Simulation summary

At the r2SCAN level, CsCuF4 (P4/mmm) shows a share of F p in the valence edge of 66 %.

According to r²SCAN+rVV10, Cs2Cd5Te6 (P-4m2) has a volume of 38.3 Å³/atom.

At the r²SCAN+rVV10 level, CsTcBr3 (P63/mmc) (remark: the magnetic order is undecided) shows a largest atomic moment of 0.16 μB, a magnetisation of 0.02 T, a size of the spin polarisation at Fermi level of 79 % and a lead of parallel spins over the best other order of -11 meV per magnetic atom.

According to r2SCAN, Cs2Fe2O3Se (R-3c) has a formation energy of -1.57 eV/atom.

At the PBE level, lead selenide (PbSe) (I4/mcm) shows a net magnetic moment of 0.00 μB/atom.

At the r²SCAN+rVV10 level, PbCrO3 (R-3) shows a density of 7.13 g/cm³, an energy above competing phases of 81 meV/atom, a cohesive energy of 4.90 eV/atom and a states at Fermi level of 0.18 per eV per atom.

At the r²SCAN+U+rVV10 level, MnWBr5 (C2221) shows a volume of 29.9 Å³/atom.

According to r²SCAN+rVV10, Li2PdI6 (P-31m) has a formation energy of -0.56 eV/atom.

According to r²SCAN+rVV10, MgCoAl2 (P21/c) has a density of 3.85 g/cm³, an energy above competing phases of 68 meV/atom, a cohesive energy of 3.83 eV/atom and a states at Fermi level of 0.22 per eV per atom.

According to r²SCAN+rVV10, Bi2Sn5I10 (R-3m) has a volume of 40.2 Å³/atom.

According to r²SCAN+rVV10, ZrBBi (P-3m1) has a density of 8.92 g/cm³, a cohesive energy of 5.60 eV/atom and a states at Fermi level of 0.244 per eV per atom.

According to HSE06, BaBe2As2 (I4/mmm) has a calculated band gap of 0.69 eV.